DFT (r2SCAN) run on Ag8Mg15Al8GeTe32 (I-4) finished: shear elastic modulus = 13 GPa, Young's modulus = 35 GPa
r2SCAN+rVV10 run on AuIn16Ge16Te47 (Cm) finished: shear elastic modulus = 15 GPa, Young's modulus = 37 GPa
DFT (r2SCAN) run on Sm3InS6 (Cmc2_1) finished: shear elastic modulus = 30 GPa, Young's modulus = 77 GPa
r2SCAN+U run on Ca8La8CuCo7Nb8O48 (P1) finished: shear elastic modulus = 55 GPa, Young's modulus = 149 GPa
DFT (r2SCAN) run on CaSc2Ti2Rh5 (P4/mmm) finished: shear elastic modulus = 55 GPa, Young's modulus = 146 GPa
DFT (r2SCAN) run on SrFe2AsP (I4mm) finished: shear elastic modulus = 38 GPa, Young's modulus = 96 GPa
DFT (r2SCAN) run on ZrSb (P213) finished: shear elastic modulus = 61 GPa, Young's modulus = 155 GPa
DFT (r2SCAN) run on PbZrF6 (C2/m) finished: shear elastic modulus = 23 GPa, Young's modulus = 58 GPa
DFT (r2SCAN) run on Nd4Pt3Ga16 (P4/mmm) finished: shear elastic modulus = 50 GPa, Young's modulus = 127 GPa
DFT (r2SCAN) run on Ta4NiAl (P4/mcc) finished: shear elastic modulus = 117 GPa, Young's modulus = 296 GPa
r2SCAN+rVV10 run on SrSiF6 (R-3m) finished: shear elastic modulus = 37 GPa, Young's modulus = 95 GPa
DFT (r2SCAN) run on Hf2N (Pnnm), no spin finished: shear elastic modulus = 119 GPa, Young's modulus = 298 GPa